Simulation summary

Calculations on Ni4PtV3 (space group I4/mmm, #139) with r2SCAN meta-GGA yield a net spin moment of 0.00 μB per atom.
Calculations on Fe3Ir (space group Fm-3m, #225) with r2SCAN meta-GGA yield a net spin moment of 2.40 μB per atom.